Calculated properties

Q: What does PBEsol+D3(BJ) give for Li substituting for Zn (site 4 of 8) in Zn8S7Se in P3m1 (12.5% Li) (remark: doubtful)?
A: The net μ_spin per cell is 0.126 Bohr magnetons and the largest on-site spin moment is 0.110 Bohr magnetons.

Task: estimate the PBE+D3(BJ) result for a neutral vacant Mo site (Va_Mo) (site 1 of 4) in Mo4Se3S5 in No. 8 (supercell of 24 atoms).
Answer: calculated energy gap between occupied and unoccupied states 0.082 eV